Calculated properties

[B2GP-PLYP-D3(BJ)//ωB97X-D3(BJ)] the gas-phase dissociation YHCl2 → YHCl + Cl (remark: not checked against measurements): bond strength (BDE, 0 K) = 5.33 eV
[r²SCAN+rVV10] H-terminated Si(111) (one H per surface Si atom), etch step (*Si)3Si(OH) + H2O(g) + H2O(g) → (*Si)2Si(OH)2 + *SiH + H2O(g) (H2O breaking the Si-Si back bond, with a second H2O as the proton's relay), 1.15 nm² cell (remark: not checked against measurements): ΔE_ads of the co-adsorbed reactant pair (negative if favorable) = -0.92 eV, reaction energy from separated reactants to separated products = -0.11 eV, reaction energy E_rxn (separated reactants to separated products, best of the sites sampled) = -0.19 eV, reaction energy before product desorption (relative to isolated reactants) = -0.38 eV, desorption energy of the gas-phase product = 0.27 eV
[RPBE-D3//r²SCAN+rVV10] adsorption structure of B2H6 on bare, non-hydroxylated m-ZrO2(-111), coverage 0.75 per nm², intact (remark: not checked against measurements; at best metastable, as a reacted form is lower in r2SCAN+rVV10): binding energy to the surface (negative if bound) = -0.50 eV
[CCSD(T)//ωB97X-D3(BJ)] gas-phase dissociative electron attachment e⁻ + SeH(OiPr) → SeH⁻ + OiPr (remark: not checked against measurements): thermochemical threshold at 0 K = 0.15 eV